First-principles data

[PBE+D3(BJ)] WMoTe₄ [Pmn2₁, no. 31], free-standing 2D crystal, 2-layer: energy of cleavage = 0.59 J m-2
[PBE+D3(BJ)] In₂TeSe [Cm, no. 8], free-standing 2D crystal, layer number N = 1: energy of cleavage = 0.30 J m-2
[PBE+D3(BJ)] 2H-WSSe [P63mc], sheet, 4 layers: energy of cleavage = 0.68 J m-2
[PBE+D3(BJ)] ScSbSe2Te [R3m], sheet, 3 layers: energy of cleavage = 0.59 J m-2